Q: What does MACE-MPA-0 (machine-learned potential) give for ordered In0.5Ga0.5Se0.25Te0.75 (Fmm2) (biaxial ε_∥ = +3%, (100) plane)?
A: The volume is 32.0 Å3/atom.

Task: estimate the MACE-MPA-0 (machine-learned potential) result for FePt3Pd2 (Pmmm).
Answer: E_form -0.12 eV per atom

Task: estimate the MACE-MPA-0 (machine-learned potential) result for Zr3Ta3Al2C4 (P3m1).
Answer: volume 14.4 Å3/atom

Q: What does GGA-PBE give for Cs2SnPbI6 (P4/m)?
A: The volume is 49.9 Å3/atom.

Task: estimate the GGA-PBEsol result for Al8AsP3Sb4 (R3m) (+3% uniaxial strain along [11-20]) (remark: doubtful: the gap is so narrow that the bands may be crossed or inverted).
Answer: calculated bandgap 0.14 eV

Q: What does GGA-PBEsol give for ordered Mg0.75Hg0.25S0.25Te0.75 (Pmm2) (uniaxially strained by -1% along [100])?
A: The calculated bandgap is 1.05 eV.

Task: estimate the r²SCAN result for ordered Ba0.5Sr0.5TiO3 (P4/mmm) (in the BaSrHf2O6 lattice).
Answer: avg. NN distance r_NN 2.222 Å and average Ti-site bond length (6 nearest neighbors) 2.067 Å

Q: What does GGA-PBE give for Sc2InAl3N6 (Amm2) (biaxial ε_∥ = +1%, (001) plane) (remark: doubtful)?
A: The largest Al–ligand distance in the first coordination shell is 2.221 Å.

Q: What does GGA-PBEsol give for ordered Rb0.5Li0.5Ta0.5Nb0.5O3 (R3m)?
A: The transverse elastic wave velocity in the polycrystal is 2.730 km s⁻¹ and the elastic-constant Debye temperature T_D is 390.8 K.

Task: estimate the DFT-LDA result for Cs2RbTaSe8 (I-42m).
Answer: calculated bandgap 0.50 eV

Task: estimate the GGA-PBEsol result for InGaO3 (R3c).
Answer: calculated smallest valence-to-conduction band gap at the same k-point 1.449 eV
Measurements on InGaO3 (β-Ga2O3 type, C2/m) find a band gap of 3.3 eV (approximate).

Task: estimate the PET-MAD-S 1.6 (machine-learned potential) result for InAuS (Pma2) (remark: doubtful: it includes the strain energy of another functional's geometry).
Answer: E_form -0.14 eV per atom